PBEsol run on Li₅HF₄ (No. 166) finished: formation energy = -2.46 eV/atom
r2SCAN0 run on Ge2S5 (C2/m) finished: theoretical band gap = 2.64 eV
PBEsol run on Ga₅N₂As₂Sb (No. 160) finished: volume = 19.0 Å³/atom
PBEsol run on InSiGe2C3N (Pm) finished: volume = 12.2 Å³/atom
HSE06 run on PbTi₂SnO₆ (No. 38), under uniaxial strain of -0.5% in the [100] direction finished: theoretical smallest direct gap = 2.611 eV, energy relative to the unstrained cell = 0.110 meV/atom, uniaxial stress, positive in tension = -0.609 GPa
r²SCAN run on Y₆WS₁₂ (No. 148), ε_biax = -0.8% in the (0001) plane finished: theoretical smallest direct gap = 0.973 eV
r²SCAN run on PtNiSi (P4/nmm) finished: lattice constant a = 3.554 Å, lattice constant c = 6.008 Å, density = 12.33 g/cm³, mean distance to the nearest neighbour = 2.323 Å
MS-PBEl run on PbCdTe2 (Amm2) (remark: doubtful) finished: mean Fermi velocity = 3.805 10⁵ m/s
PET-OMat-S (machine-learned potential) run on IrNi₄CuAl₄ (No. 8), ε_biax = -1.5% in the (100) plane finished: volume = 12.1 Å³/atom
TM run on Mn2Au3 (I4/mmm), +2% biaxial strain in the (001) plane finished: density of states within about 0.2 eV of the Fermi level = 0.388 states/eV per atom, spin polarisation near the Fermi level = -20.22 %, largest spin moment on one atom = 3.908 μB
r²SCAN run on Sr2YBiO2Te3 (Cm), +1.2% biaxial strain in the (001) plane finished: hole mass (harmonic mean over directions) = 0.607 m_e, energy relative to the unstrained cell = 1.625 meV/atom, mean in-plane stress, positive in tension = 0.830 GPa
PBEsol run on AgAuGa2Te8 (P-1) finished: density of states within about 0.4 eV of the Fermi level = 0.510 states/eV per atom
LDA run on Al8SiCN4S2 (Amm2) finished: density of states within about 0.4 eV of the Fermi level = 0.125 states/eV per atom
HSE06+D3 run on Ga₇AlTe₃Se₅ (No. 156), at a pressure of 4 GPa finished: theoretical smallest direct gap = 1.423 eV
EAM (force field) run on Mg₂ZrAu (No. 139) (remark: doubtful: it relaxed to a cell whose proportions differ from the given one's by over 8%) finished: bulk modulus = 93 GPa
r²SCAN run on calcium bromide chloride (CaBrCl) (No. 65) finished: theoretical smallest direct gap = 5.394 eV